Calculated properties

Task: estimate the harmonic transition-state theory on rev-vdW-DF2 result for SiHF3* → SiF3* + H* on Ir(100) (remark: this method missed its lab check on barriers; it probably has a faster way to split; no saddle was found on the path; a reactant or product has no intact minimum).
Answer: log10 of the backward rate constant in s⁻¹ (300 °C, per site at unit coverages) -1.6